At the PBE0-D3(BJ) level, the gas-phase reaction In(NMe2)3 → InH(NMe2)2 + MeN=CH2 (remark: not checked against measurements) shows a HTS − H_reactants at 298 K, single step of 155.6 kJ/mol and a STS − S_reactants at 298 K and 1 bar, single step of -6 J/(mol K).